Simulation summary

compound & space group & case & method & atomic volume [Å³ per atom] \\
\hline
Al$_{2}$CoCu & Cmme, no. 67 & - & r2SCAN+rVV10 & 12.1 \\
Co$_{3}$Si$_{5}$W & I-4m2, no. 119 & +1.6% biaxial strain in the (001) plane & GFN1-xTB (tight binding) & 14.6 \\
NbSe$_{4}$Y & I4$_{1}$/a, no. 88 & - & GGA-PBEsol & 25.4 \\
Ni$_{5}$Si$_{2}$ & C2/c, no. 15 & - & MACE-MPA-0 (machine-learned potential) & 11.1 \\
AlGa$_{2}$NP$_{2}$ & P3m1, no. 156 & - & SevenNet-0 (machine-learned potential) & 18.0 \\
Ir4SiGe & Pmn21 & - & HSE & 13.7 \\
AgAlSnTe$_{4}$ & I-4, no. 82 & - & r²SCAN & 33.9 \\
Rb2GeCl4 & C2/m & - & BEEF-vdW & 31.8 \\